{"formula": "Ta2WMo6", "sg": "C2/m, no. 12", "xc": "EAM (force field)", "isotropic shear modulus μ (Hill approximation) [GPa]": 113.6, "VRH Young's modulus [GPa]": 297.4, "Voigt-Reuss-Hill Poisson ratio ν_VRH": 0.309, "vL (polycrystal) [km s⁻¹]": 5.653, "transverse acoustic velocity vT in polycrystalline form [km s⁻¹]": 2.974, "Debye temperature from elastic constants [K]": 392.0}
{"formula": "Zr3V3Ir2", "sg": "Pmm2, no. 25", "xc": "DFT (PBEsol)", "lowest zone-center optical phonon frequency (negative if imaginary) [1/cm]": 102.0}
{"formula": "BiSb3SeTe5", "case": "sheet, uniaxial ΔL/L0 = +2% along the in-plane direction orthogonal to a shortest lattice vector", "xc": "HSE06@PBE", "remark": "doubtful", "ionization potential (IP) [eV]": 5.2}
{"formula": "Cr4AlGa", "sg": "Cmmm, no. 65", "xc": "DFT-LDA", "volume [Å³ per atom]": 12}
{"formula": "Hg4Zn3Se2Te5", "sg": "R3m, no. 160", "xc": "Stillinger-Weber (force field)", "isotropic shear modulus μ (Hill approximation) [GPa]": 17.60, "VRH Young's modulus [GPa]": 47.18, "C11 [GPa]": 72.11, "C12 [GPa]": 36.86, "C13 [GPa]": 35.95, "C33 [GPa]": 81.63}
{"formula": "SnGeSTe", "sg": "Pm, no. 6", "case": "+1.5% axial strain in the [010] direction", "xc": "vdW-DF-C09", "directional harmonic mean hole mass ⟨1/mh*⟩⁻¹ [m₀]": 0.244}
{"formula": "NiAs-type niobium monosulfide", "xc": "HLE17", "electronic density of states near the Fermi level (within about 0.2 eV) [states/eV per atom]": 0.745, "average vF [10⁵ m/s]": 4.868}
{"formula": "CsInVCl6", "sg": "P312, no. 149", "case": "↑↑ spin arrangement", "xc": "HLE16", "largest atomic spin magnetic moment [μ_B]": 2.881}
{"formula": "CaMg2Co", "sg": "Cmcm, no. 63", "xc": "SevenNet-l3i5 (machine-learned potential)", "E_form [eV atom⁻¹]": 0.0}
{"formula": "RuCu3Ga5", "sg": "I-4m2, no. 119", "case": "under 5 GPa", "xc": "CHGNet 0.3.0 (machine-learned potential)", "remark": "doubtful: it relaxed to a cell whose proportions differ from the given one's by over 8%", "volume [Å³ per atom]": 15}
{"formula": "YAgTe2", "sg": "C2/m", "xc": "PET-OMAD-S (machine-learned potential)", "isotropic shear modulus μ (Hill approximation) [GPa]": 16.66, "VRH Young's modulus [GPa]": 42.83, "Voigt-Reuss-Hill Poisson ratio ν_VRH": 0.285, "vL (polycrystal) [km s⁻¹]": 2.943, "transverse acoustic velocity vT in polycrystalline form [km s⁻¹]": 1.613, "Debye temperature from elastic constants [K]": 173.7}
{"formula": "K5CuAs2", "sg": "R-3m, no. 166", "xc": "DFT (PBEsol)", "C33 [GPa]": 50.87, "C44 [GPa]": 3.26, "Voigt-Reuss-Hill Poisson ratio ν_VRH": 0.325}